{"compound": "SiO2(101) surface (α-cristobalite) bearing 4.9 OH/nm² as single silanols", "system": "reaction O-AlMe(OiPr)* + H2O + H2O → O-Al(OH)(OiPr)* + CH4 + H2O (co-reactant's ligand exchange; following O-H* + AlMe2(OiPr) → O-AlMe(OiPr)* + CH4; the grafted Al is bonded to one O and one OH of the surface), 1.63 nm² cell", "method": "transition-state theory on HSE06-D3(BJ)//r2SCAN+rVV10", "remark": "r2SCAN+rVV10 missed its lab check on barriers", "log10 of the rate coefficient in s⁻¹ for crossing the barrier out of the adsorbed state at 100 °C": -2.4, "log10 of the rate coefficient in s⁻¹ for crossing the barrier out of the adsorbed state at 200 °C": 0.6, "log10 of the rate coefficient in s⁻¹ for crossing the barrier out of the adsorbed state at 300 °C": 2.6, "log10 of the rate coefficient in s⁻¹ for crossing the barrier out of the adsorbed state at 400 °C": 4.0}
{"compound": "otherwise H-covered Si(110)", "system": "reaction SiCl4(g) → SiCl3* + Cl* (dissociative adsorption) at two bonded surface atoms (bare Si and bare Si), 1.25 nm² cell", "method": "transition-state theory on r2SCAN+rVV10", "remark": "this method missed its lab check on barriers", "log10 of the rate coefficient in s⁻¹ for crossing the barrier out of the adsorbed state at 800 °C": 10.0, "log10 of the rate coefficient in s⁻¹ for crossing the barrier out of the adsorbed state at 1000 °C": 10.3}